Simulation summary

We ran r2SCAN meta-GGA on a (121)-oriented ReTiHf surface (Imma, No. 74) and found that its electron work function is 3.9 eV.
We ran r2SCAN meta-GGA on a (001)-oriented Cu4TlTe3 surface (P4/mmm, No. 123) and found that its electron work function is 3.7 eV.
When a (221)-oriented Fe3Th2B6 surface (Cmmm, No. 65) (spin-paired calculation) is calculated with r2SCAN meta-GGA, the electron work function is 3.6 eV.
We ran r2SCAN meta-GGA on the (103) surface of SrPd2In5 (Immm) and found that its electron work function is 4.0 eV.
Experiment gives PtSi (Pnma) a work function of 5.4 eV (300 K). When a (101)-oriented MnP-type PtSi surface is calculated with r2SCAN meta-GGA, the electron work function is 5.1 eV.
When the (01-12) surface of hR24-WB3 (R-3m) is calculated with r²SCAN+rVV10, the electron work function is 5.5 eV.
When a (20-21)-oriented Zn3Pt2Y surface (P6/mmm, No. 191) is calculated with r2SCAN meta-GGA, the electron work function is 3.9 eV.
We ran r²SCAN+rVV10 on a (100)-oriented BiLiNa surface (Pmmn, No. 59) and found that its electron work function is 3.4 eV.
When a (131)-oriented Sc3Ge7 surface (Cmmm, No. 65) is calculated with r²SCAN+rVV10, the electron work function is 4.1 eV.
When a (321)-oriented RhTa3 surface (Pm-3n, No. 223) is calculated with r2SCAN meta-GGA, the electron work function is 4.0 eV.
We ran r2SCAN meta-GGA on a (11-26)-oriented Hf2YB6 surface (P6/mmm, No. 191) and found that its electron work function is 3.5 eV.
When a (10-11)-oriented Hf2GdN3 surface (P-3m1, No. 164) is calculated with r2SCAN meta-GGA, the electron work function is 2.6 eV.